Computed values

chalcostibite CuSbS2 (Pnma); HSE06 hybrid DFT; longest Cu bond length in the first coordination shell 2.337 Å